DFT results

We ran LAK with a full core hole on r2SCAN geometries on an O atom (neighbours Ga at 1.81 Å (which has 4 O), Zn at 1.93 Å (4 O), Zn at 1.93 Å (4 O)) in InGaZnO4 in a low-density amorphous state at 5.53 g/cm³ (defect-free, quenched sample 8, 1 eV broadening, energy scale calibrated to ZnO's measured peak) (remark: such values missed their lab check; a learned potential made the glass) and found that its oxygen K-edge photoabsorption onset (defined by σ reaching 0.25 Mb) is 532.11 eV, its normalized first moment of the O K-edge XAS spectrum over 528–548 eV is 538.39 eV, its O K-edge NEXAFS peak position (1st of 2) is 535.6 eV and its energy position of oxygen K-edge XANES peak 2 of 2 is 537.3 eV.